Computed values

compound; symmetry; case; theory; result; experimental value
ZnMnO2; Pmn2_1, #31; -; r²SCAN+U; "density 5.03 g/cm3; energy relative to competing phases 14 meV/atom"; -
NpReB4; Cmmm, #65; spin polarization neglected; r2SCAN; "density 12.88 g/cm3; E_coh per atom 6.52 eV atom⁻¹; DOS(EF) 0.605 per eV per atom"; -
LiCu3S2; P1, #1; -; r2SCAN; "density 4.09 g/cm3; E_coh per atom 3.66 eV atom⁻¹"; -
Ta5SnSi2; Fmmm, #69; -; r2SCAN; "density 13.34 g/cm3; energy relative to competing phases 50 meV/atom; E_coh per atom 6.97 eV atom⁻¹; DOS(EF) 0.46 per eV per atom"; -
La2AgTl; P4/mmm, #123; -; r2SCAN; "density 8.29 g/cm3; E_coh per atom 3.60 eV atom⁻¹; DOS(EF) 0.724 per eV per atom"; -
CuGe4P3; C222_1, #20; -; r2SCAN; "density 4.64 g/cm3; E_coh per atom 3.78 eV atom⁻¹; DOS(EF) 0.009 per eV per atom"; -
Mn2O3 (manganese sesquioxide); Iba2, #45; -; r²SCAN+U; density 4.96 g/cm3; Mn2O3 (bixbyite, Tl2O3 type, Ia-3): density = 5.032 g/cm³ (298 K, X-ray density)
Sr2MnO3F; P4/nmm, #129; -; r²SCAN+rVV10; "density 5.20 g/cm3; E_coh per atom 5.47 eV atom⁻¹"; -